Calculated properties

## Ti₅W₃CN₃ (Imm2), at 4 GPa
PBEsol results
mean atomic volume: 12.0 A^3/atom